Compound & Space group & System & Functional & Remark & Result \\
\hline
W & Pm-3n, cubic & Cl at a vacancy trap site, the lowest of the inequivalent W sites, Cl next to 8 W & r²SCAN & - & q$_{Bader}$(Cl) -0.83 e; chlorine atomic volume V from Bader partitioning 14.5 Å3 \\
Mg(η5-C5H5)2 on clean titanium (0001) & - & coverage 0.84 per nm², intact & r2SCAN+rVV10 & the slab's magnetism is unchecked; the slab's magnetism is probably much exaggerated; at best metastable, as a reacted form is lower in r2SCAN+rVV10 & substrate deformation energy E$_{def}$,sub 0.54 eV; adsorbate deformation energy 4.51 eV; ΔE$_{int}$ of the deformed adsorbate and slab -8.17 eV; nonlocal vdW term of the adsorption energy -0.68 eV \\
solid Mn(C12H28NP2S2)2 (C12H28NP2S2 has SMILES CC(C)P(=S)(N=P([S-])(C(C)C)C(C)C)C(C)C) & - & molecular crystal, space group P-1, 2 formula units per primitive cell & r2SCAN-D4//rev-vdW-DF2 & the same calculation in rev-vdW-DF2 missed its lab check on differences between like compounds & electronic sublimation energy (no vibrational corrections) 185.9 kJ mol⁻¹; enthalpy of sublimation at 298 K, estimated as the static sublimation energy minus 2RT 180.9 kJ mol⁻¹; D4 contribution to ΔE$_{sub}$ (static) 129.8 kJ mol⁻¹ \\
TiSi$_{2}$ & Cmcm, orthorhombic & vacancy-mediated migration of Ge, on Si's site, paired with a vacancy of Si, axes a < c < b & optB86b-vdW on r2SCAN geometries & not checked against measurements; activation energies built on it missed their lab check & migration barrier within the (010) plane 0.86 eV; upper limit on the migration energy for diffusion in all three dimensions 1.92 eV; highest saddle-point energy for solute jumps, relative to the most stable solute–vacancy pair 0.65 eV \\
single-layer α-In$_{2}$Se$_{3}$-structured Al$_{2}$SSe$_{2}$ with atomic planes S/Al/Se/Al/Se from the bottom up & - & relaxed from a polar start, fourfold metal below and sixfold above & r2SCAN+rVV10 & not checked against measurements; another form is lower than the polar one & theoretical electronic band gap 1.6 eV \\
reaction Ru(cymene)(chd)* → Ru(cymene)* + chd* on Ru(0001) precovered with 3.8 NH per nm² & - & 1.59 nm² cell, chd: 1,3-cyclohexadiene, cymene: p-cymene & RPBE//rev-vdW-DF2 & the path may rise further; any barrier to entering the layer is left out; only an estimate, as no saddle converged & transition-state energy relative to the gas-phase reactant 2.72 eV \\
monoclinic ZrO$_{2}$ & - & Se substituting for O (SeO), charge -1, spin 1/2, on the O site with 3 Zr at a mean 2.09 Å, about C1 symmetry, nucleus: Zr with 7 O at 2.06 to 2.29 Å, 3.13 Å from the atom with the most spin & HSE & hardly checked against measurements for such a metal; the orbital term is left out, and may be large; the isotropic part lacks core polarization & axial hyperfine parameter b of ⁹¹Zr (defined by A∥ = a + 2b) -6.47 MHz \\
interstitial H in amorphous In-Ga-Zn-O with an In:Ga:Zn atomic ratio of 5:1:6 & - & 162-atom sample no. 2, Fermi level at the conduction band minimum, against ½H2 & r²SCAN & a learned potential made the glass; the activation energy is too high, to judge by measurements & E$_{f}$ + E$_{m}$ (lowest formation energy, long-range migration barrier), q = +1 -0.38 eV \\
Al$_{2}$Au & Fm-3m, cubic & unsupported (100) film with a thickness of 0.8 nm, made, 5 atomic layers, both faces Al-terminated, 300 K, current along [001] & RPBE on rescaled r2SCAN geometries & not checked against measurements & G$_{ball}$/W (ΔE$_{F}$ = -0.2 eV) 9.35 G₀/nm; G$_{ball}$/W (ΔE$_{F}$ = -0.1 eV) 10.1 G₀/nm; G$_{ball}$/W (ΔE$_{F}$ = +0.1 eV) 10.1 G₀/nm; G$_{ball}$/W (ΔE$_{F}$ = +0.2 eV) 9.84 G₀/nm \\
the aqueous oxidation of the Si-Si bond of SiF3-SiH3 (a cluster model of silicon) by ClO⁻ & - & 3 further explicit waters, etchant at 1 mol/L, a second alternative to the lowest path found, multistep oxidation & LC-ωPBE-D3(BJ)/SMD//B3LYP-D4 & this method missed its lab check; rough, as a constrained structure stands in for a saddle; only the oxidant's O transfer was searched, and its Cl transfer may be much faster & Gibbs free energy barrier at 25 °C (largest rise from the reactants or any preceding minimum) 83.2 kJ mol⁻¹ \\
amorphous indium zinc oxide with an atomic In:Zn ratio of 1:3 & - & O atom (neighbours Zn at 1.94 Å (which has 4 O), Zn at 1.99 Å (4 O), Zn at 2.06 Å (4 O), Zn at 2.07 Å (4 O); 3.94 Å from the defect) at an O vacancy (charge 0; the missing O was bonded to 4 Zn; nearest metals Zn at 1.2 Å, Zn at 1.5 Å, Zn at 2.6 Å, Zn at 3.0 Å and Zn at 3.0 Å) & LAK with a full core hole on r2SCAN geometries & such values missed their lab check; a learned potential made the glass; it may ionize in a larger cell; includes a lasting rearrangement of the glass & ΔE$_{onset}$ (O K-edge XAS, relative to the same atom without the defect) -0.15 eV; centre-of-gravity shift of the O K-edge absorption spectrum with respect to the same atom in the defect-free cell -0.13 eV \\
amorphous gallium zinc oxide with an atomic Ga:Zn ratio of 1:5 & - & hydroxyl's H at interstitial H (charge -1; with two electrons trapped on metals) & LAK on r2SCAN geometries & such values missed their lab check, which had only other elements; a learned potential made the glass; some sites may ionize in a larger cell; most sites include a lasting rearrangement of the glass; most sites are probably less stable than at charge +1 & ²H C_Q magnitude (mean of 30 sites) 0.242 MHz; ²H C_Q magnitude (min. of 30 sites) 0.152 MHz; largest ²H NMR quadrupolar coupling magnitude C_Q in a set of 30 sites 0.309 MHz; 1σ width of the distribution of ²H quadrupolar coupling (C_Q) magnitudes over 30 sites 0.044 MHz; ²H quadrupole coupling e²qQ/h (C_Q), average magnitude over the 5 sites with the H-bearing O bonded to 1 Ga and 1 Zn 0.240 MHz; ²H quadrupole coupling e²qQ/h (C_Q), average magnitude over the 3 sites with the H-bearing O bonded to 1 Ga and 2 Zn 0.228 MHz \\
amorphous indium zinc oxide with an atomic In:Zn ratio of 2:1 & - & O atom (bonded to 3 In and 1 Zn; 2.58 Å from the defect) at interstitial H (charge -1; as a hydroxyl; nearest metals Zn at 2.5 Å, Zn at 2.6 Å, In at 2.7 Å, In at 2.8 Å and In at 2.9 Å) & r²SCAN & such values missed their lab check; a learned potential made the glass; metals trap two of the electrons, and in HSE06 such forms are almost never as stable as charge +1; includes a lasting rearrangement of the glass & ¹⁷O NMR quadrupolar coupling parameter C_Q 3.39 MHz; asymmetry η$_{Q}$ of the quadrupole coupling tensor 0.24 \\
InPd$_{2}$ & Pnma, orthorhombic & - & LAK & not checked against measurements & ρ₀λ product along a (constant mean free path approximation) 20.5 ×10⁻¹⁶ Ω m²; product of bulk resistivity and electron mean free path for current along b, with constant mean free path 11.0 ×10⁻¹⁶ Ω m²; ρ₀λ product along c (constant mean free path approximation) 10.2 ×10⁻¹⁶ Ω m²; ρλ averaged over directions at constant λ 12.6 ×10⁻¹⁶ Ω m² \\
Zn$_{2}$SnO$_{4}$ (P$_{4122}$) doped to 1.5×10²¹ cm⁻³ with Al on the Zn sublattice (6.25% of sites) & - & periodic array of neutral dopants, site beside 6 O, at the undoped r2SCAN lattice, site symmetry 2, no spin-orbit coupling & TASK on r2SCAN geometries & not checked against measurements & change in energy with doping of the lowest level arising from valence band edge splitting -0.485 eV; SW of the lowest VBM sublevel 12 %; doping shift ΔE$_{v}$ of the second-lowest-energy component of the split VB edge -0.064 eV; spectral weight (SW) of the second lowest of the levels split from the top of the valence band 44 %; ΔE on doping of the third-lowest level into which the VB edge splits 0.032 eV; spectral weight of the third-lowest split valence-band-edge level 30 % \\
2H-AlN & - & Ga–S complex (GaAl–SN), charge -1, atom: S with 3 Al at 2.21 to 2.24 Å and 1 Ga at 2.44 Å, part of the defect & r²SCAN & - & ground-state partial charge on sulfur from Bader analysis -1.59 e \\
PH$_{3}$ adsorbed on the unterminated zinc blende ZnS(110) surface & - & coverage 0.82 per nm², intact & rev-vdW-DF2//r2SCAN+rVV10 & the same calculation in r2SCAN+rVV10 missed its lab check & binding energy to the surface (negative if bound) -0.69 eV \\
gaseous LuI2 & - & name: lutetium diiodide & binary-encounter-Bethe (BEB) theory on G0W0 levels//ωB97X-D3(BJ) & not checked against measurements & maximum of the total ionization cross section σ$_{ion}$(E) for electron collisions 16.0 Å²; electron energy at which the ionization cross section peaks 56 eV \\
the reaction Hf(MeCp)2(NH2)* → Hf(MeCp)2(NH)* + H* on Hf/N-terminated HfN(100) & - & - & harmonic transition-state theory on r2SCAN+rVV10//rev-vdW-DF2 & the same calculation in rev-vdW-DF2 missed its lab check on barriers; an adsorbate's ring lies on the surface, and has nearly left its metal & log10 of the backward rate constant in site⁻¹ s⁻¹ at 300 °C and unit coverages -7.9 \\
bare β-Si$_{3}$N$_{4}$ (0001) surface & - & C atom (bonded to H and 2 C, and to N of the surface) of intact adsorbed RuCp2, coverage 0.67 per nm² & r2SCAN+rVV10 & the surface is metastable, as it has a lower form; partly dissociated, with a bond stretched by over 18% & carbon–carbon bond length 1.56 Å; height h above the top non-H atom of the adsorbate-free slab 1.1 Å \\
Si monovacancy near the interface between HfO$_{2}$ and Si(001) & - & 8.5 Å into the Si from interface 2, the lower (001) face of Si against HfO2, at a site bonded to 4 Si & r²SCAN & one site in one model; shallow levels aren't counted; a nearby site is lower; a lower state of another sort isn't counted & q(E$_{F}$ = E$_{VBM}$), Si 1 e; stable charge q with the Fermi energy at the bottom of the Si conduction band -1 e \\
amorphous indium gallium oxide with an atomic In:Ga ratio of 1:2 & - & O atom (bonded to 1 In and 2 Ga; 3.83 Å from the defect) at an O vacancy (charge +2; the missing O was bonded to 1 In and 2 Ga; nearest metals Ga at 1.7 Å, Ga at 2.0 Å, In at 2.5 Å, Ga at 3.0 Å and Ga at 3.0 Å) & r²SCAN & not checked against measurements; a learned potential made the glass; without the cell's charged background, about 0.2 eV higher per unit of positive charge; with the core hole its sign may differ & initial-state O 1s core-level shift (CLS) from the mean O binding energy in the defect-free film 0.06 eV; initial-state O 1s core-level binding energy shift relative to the same atom in the defect-free structure 0.68 eV \\
amorphous In-Zn oxide (In:Zn = 5:1) & - & In atom (bonded to 5 O; 3.64 Å from the defect) at an O vacancy holding one H (charge -1; as H on metal; the missing O was bonded to 3 In; nearest metals In at 1.8 Å, In at 2.1 Å, In at 2.4 Å, In at 3.4 Å and In at 3.6 Å) & HSE06 on r2SCAN geometries & such values missed their lab check, which had only other elements; a learned potential made the glass; it may ionize in a larger cell; metals trap two of the electrons, and in HSE06 such forms are almost never as stable as charge +1; the sign means little, as η is near 1 & C_Q(¹¹⁵In) -160 MHz \\
Al$_{7}$GaN$_{8}$ & Cm, monoclinic & Na substituting for Al (NaAl), an ordered alloy, on the 2a site with 4 N neighbours at a mean 1.90 Å & DD-RSH-CAM & - & r$_{min}$(Na–N), charge state q = 0 2.16 Å; off-center displacement of Na (charge state 0) 0.06 Å \\
CaF2 & Fm-3m & Na on Ca's site, net spin 2 μB at charge +1 and 1 μB at charge 0 & HISS & this method missed its lab check & (0/+) donor level above the valence band 1.20 eV; (0/+) donor level below the conduction band 9.40 eV \\
Mo & Im-3m, cubic & decohesion at a (100) layer of sulfur atoms substituting for molybdenum, 2.52 S per nm² or 1 per 4 primitive cells of the plane, neutral cell, cut between atomic planes 1.58 Å apart & PBEsol on rescaled r2SCAN geometries & the same calculation in r2SCAN missed its lab check; may be of another magnetic state & change in relaxed cleavage energy per sulfur atom (energy of segregation from the crystal to the cleaved surface, negative means embrittlement) -2.75 eV; relative change in relaxed cleavage energy compared with the pristine crystal -15.9 % \\
amorphous indium gallium oxide with an atomic In:Ga ratio of 1:5 & - & O atom (neighbours Ga at 1.89 Å (which has 3 O), Ga at 1.90 Å (5 O), Ga at 1.93 Å (5 O); 2.57 Å from the defect) at an O vacancy with one H 2.1 Å away (charge 0; as H on metal; the missing O was bonded to 3 Ga; the metals nearest to the vacant site are Ga at 1.7 Å, Ga at 2.2 Å, Ga at 2.4 Å, Ga at 3.2 Å and Ga at 3.4 Å) & LAK on r2SCAN geometries & not checked against measurements; a learned potential made the glass; this form is never the stable one in HSE06 & ¹⁷O isotropic hyperfine coupling constant -65.4 MHz; smallest-magnitude principal component of the oxygen-17 hyperfine interaction -52.2 MHz; principal ¹⁷O hyperfine coupling constant of intermediate magnitude -52.9 MHz; ¹⁷O hyperfine coupling A$_{zz}$ (largest-magnitude principal value) -91.1 MHz \\
Mg in place of one Ti atom 5.1 Å below the Si/Ti-terminated TiSi(210) surface & - & axes b < c < a & rev-vdW-DF2 & this method missed its lab check on pure metals & reaction energy ΔE for host + Mg(s) → Mg-substituted host + Ti(s) 2.30 eV \\
ferroelectric Pca2_1 Hf$_{0.5}$Zr$_{0.5}$O$_{2}$(001) film sandwiched between O-terminated IrO$_{2}$(100) electrodes under short-circuit conditions & - & 8 cation planes thick, ordered alloy, rutile IrO2 strained to fit the film, abrupt single-domain model, polarization counted from cubic fluorite, with 1 O added for each outermost cation at its top interface, polarized toward the top interface & r2SCAN+rVV10 & not checked against measurements; carriers spilled into the film in r2SCAN+rVV10, so barriers and fields reflect a pinned band edge, not the interface & zero-field out-of-plane polarisation of the structure at the film centre, referenced to the cubic fluorite phase 66.0 μC cm⁻²; displacement field D in the middle of the film 69.6 μC cm⁻² \\
uncovered InAs(110) & - & band of the In-O stretch of O bonded to In and Mo (mixed with the skeletal bend at Mo bonded to As, Cl and two O; skeletal bend at In bonded to three As and O; one mode per cell) at the reacting site after the step MoO2Cl2 → MoO2Cl* + Cl*, 1.6 nm² cell & r2SCAN+rVV10 & the product may have lower forms & ω$_{harm}$ 331 cm^-1 \\
a-InGaZnO (In:Ga:Zn = 3:2:1) & - & 102 O atoms, defect-free, quenched sample 3 & LAK on r2SCAN geometries & such values missed their lab check; a learned potential made the glass & average absolute nuclear quadrupole coupling constant C_Q of ¹⁷O across all sites 3.42 MHz; average absolute nuclear quadrupole coupling constant (C_Q) of ¹⁷O for the 49 sites with 3-fold metal coordination 4.37 MHz; average absolute nuclear quadrupole coupling constant (C_Q) of ¹⁷O for the 52 sites with 4-fold metal coordination 2.56 MHz \\
SiF$_{3}$N(CH$_{3}$)$_{2}$* → N(CH$_{3}$)$_{2}$* + SiF$_{3}$* on the Ni/Si-terminated NiSi(010) surface (b < a < c) & - & - & harmonic transition-state theory on RPBE//rev-vdW-DF2 & - & log10 of the backward rate constant in site⁻¹ s⁻¹ at 300 °C and unit coverages 2.4; log10 γ at 300 °C, γ = reaction probability per gas-surface collision -14.6 \\